rev-vdW-DF2//r²SCAN+rVV10 predicts that the reaction O-Fe(C5H5)* + N2H4 → O-Fe(NHNH2)* + CpH (co-reactant's ligand exchange; following O-H* + FeCp2 → O-Fe(C5H5)* + CpH; the grafted Fe is bonded to one O and one OH of the surface) on silanol-terminated SiO2(101) in the α-cristobalite structure, αOH = 4.9 OH/nm² (single silanols only) (1.63 nm² cell) (remark: r2SCAN+rVV10 missed its lab check on barriers; a lower path may exist) has a forward reaction barrier from the adsorbed state of 1.32 eV, an apparent activation energy (TS relative to the separated reactants) of 0.26 eV, a reverse barrier height with respect to the products in their adsorbed state of 0.77 eV and an effective energy barrier including the desorption step (largest climb from any state to any later state) of 1.66 eV.
r²SCAN+rVV10 on rescaled rev-vdW-DF2 geometries gives a subsurface F interstitial in CoSi2(110) (Co/Si termination) (the most weakly bound atom of an adsorbed layer of 4.9 F atoms/nm² (4 per cell), with the others left on the surface, most stable site 2.15 to 4.3 Å deep) (remark: the same calculation in rev-vdW-DF2 missed its lab check on pure metals; metastable, as a structure with another adatom moved lies lower) an energy referenced to fluorine adsorbed on the surface of 3.40 eV.
HSE06 on r²SCAN geometries gives an O atom (bonded to 2 Ga and 1 Zn; 3.41 Å from the defect) at an O vacancy (charge +2; the missing O was bonded to 2 Ga and 1 Zn; nearest metals Zn at 1.9 Å, Ga at 1.9 Å, Ga at 3.0 Å, Zn at 3.3 Å and Ga at 3.5 Å) in amorphous gallium-zinc oxide (2:1 Ga:Zn) (remark: such values missed their lab check; a learned potential made the glass) a C_Q(¹⁷O) of 5.88 MHz.
r2SCAN gives an O atom (bonded to 3 Ga; 3.83 Å from the defect) at an O vacancy holding two H (charge +2; as one H on metal and a hydroxyl; the missing O was bonded to 3 Ga; nearest metals Ga at 1.8 Å, Ga at 1.9 Å, Ga at 2.3 Å, Ga at 3.0 Å and Ga at 3.7 Å) in amorphous Ga2O3 (a-Ga2O3) (remark: not checked against measurements; a learned potential made the glass; without the cell's charged background, about 0.2 eV higher per unit of positive charge; with the core hole its sign may differ) an initial-state oxygen 1s core-electron binding energy minus its mean value in the film without defects of 0.32 eV and a defect-induced initial-state shift in the O 1s binding energy of the same atom of 0.18 eV.